| Formula | Symmetry | Theory | Result |
|---|---|---|---|
| Ga2SeS | P-3m1, no. 164 | hybrid DFT (HSE06) | calculated direct gap E_g^dir 2.26 eV; calculated electronic band gap E_g with SOC included 2.12 eV |
| Ca2NpTcN5 | Cmc21, no. 36 | hybrid DFT (HSE06) | calculated direct gap E_g^dir 1.09 eV |